PBEsol run on Ti3AlC2 MAX phase, Ni-on-Al substitution, 1/8 substitution finished: energy of substitution = 1.50 eV
PBEsol run on Sc5In2Al [No. 139], neutral Sc vacancy (next to 2 Al, 4 In and 6 Sc), 32-site supercell finished: density of electronic states g(E) within roughly 0.4 eV on either side of the Fermi level = 1.166 states/eV per atom